r2SCAN+rVV10 run on Sr-doped polar orthorhombic ZrO2 (Pca2₁) with Sr on 3.12% of cation sites and charge-compensating vacancies on 1.56% of O sites, (001) film, biaxial strain ε = +3%, one Zr31SrO63 quasirandom cell, lowest-lying unconstrained +P to −P path found, 32 f.u. finished: volume per cation site (at the transition state) = 35.78 Å³, theoretical band gap (at the transition state) = 3.90 eV
r2SCAN+rVV10 run on Mg-doped, O-deficient tetragonal Hf0.5Zr0.5O2 (P42/nmc) with Mg on 6.25% of cation sites and compensating vacancies on 3.12% of O sites, fully relaxed, single Hf15Zr15Mg2O62 SQS finished: volume per cation site = 33.05 Å³
r2SCAN+rVV10 run on P21/c HfO2 with 12.5% of the cations replaced by Al, charge-balanced by O vacancies at 3.12% site concentration, film constrained in plane to the (111) net of the polar phase, biaxially strained by 0%, own lowest-energy orientation, alloy modeled by one Hf28Al4O62 SQS finished: volume per cation site = 34.33 Å³, mean in-plane stress (positive if tensile) = 3.1 GPa
r2SCAN+rVV10 run on ZrO2 + 3.12 at.% Sc + 3.12 at.% Ta (cation basis), orthorhombic Pbca, antipolar, fully relaxed, single Zr30ScTaO64 SQS finished: volume per cation site = 33.50 Å³
r2SCAN+rVV10 run on ZrO2 in the tetragonal P42/nmc phase with 3.12% magnesium and 3.12% molybdenum substitution on the cation sublattice, fully relaxed, single Zr30MgMoO64 SQS finished: volume per cation site = 33.55 Å³
r2SCAN+rVV10 run on Y-doped polar orthorhombic ZrO2 (Pca2₁) with Y on 12.5% of cation sites and charge-compensating vacancies on 3.12% of O sites, (111) film, 0% biaxial strain, one Zr28Y4O62 SQS (remark: a more distorted form of the stress-free polar phase is lower) finished: volume per cation site = 34.78 Å³, mean polar displacement of the anions from their fluorite sites = 0.241 Å, mean in-plane stress (positive if tensile) = 0.6 GPa
r2SCAN+rVV10 run on zinc blende GaN doped with Hf on 18.8% of cation sites, charge-compensated by cation vacancies on 6.25% of cation sites, fully relaxed, single Ga36Hf9N48 SQS finished: volume per cation site = 23.76 Å³
r2SCAN+rVV10 run on wurtzite GaN with Mg on 12.5% of the cation sites and Si on 12.5% of the cation sites, stress-free, one quasi-random Ga36Mg6Si6N48 cell, lowest unconstrained path found for polarization reversal in 48 formula units finished: volume per cation site (at the transition state) = 22.87 Å³, c/a ratio (at the transition state) = 1.637, theoretical band gap (at the transition state) = 2.07 eV
r2SCAN+rVV10 run on tetragonal (P42/nmc) ZrO2 with Ge on 12.5% of the cation sites, stress-free, one quasi-random Zr28Ge4O64 cell (remark: the tetragonal cell is distorted, and is tetragonal only on average) finished: volume per cation site = 33.35 Å³
r2SCAN+rVV10 run on non-polar orthorhombic (Pbcn) HfO2 with Ce on 6.25% of the cation sites, clamped to the polar phase's (001) plane at 0% biaxial strain, in its own lowest orientation, one quasi-random Hf30Ce2O64 cell finished: volume per cation site = 37.18 Å³, mean in-plane stress (positive if tensile) = 4.6 GPa
r2SCAN+rVV10 run on antipolar o-ZrO2 (Pbca) with 9.38% Pb cation substitution compensated by 4.69% vacancies on the O sublattice, fully relaxed, single Zr29Pb3O61 SQS finished: volume per cation site = 34.24 Å³
r2SCAN+rVV10 run on Y-doped polar orthorhombic ZrO2 (Pca2₁) with Y on 6.25% of cation sites and charge-compensating vacancies on 1.56% of O sites, (001) film, biaxial strain ε = -3%, one Zr30Y2O63 quasirandom cell, lowest-lying unconstrained +P to −P path found, 32 f.u. finished: volume per cation site (at the transition state) = 32.88 Å³, theoretical band gap (at the transition state) = 3.88 eV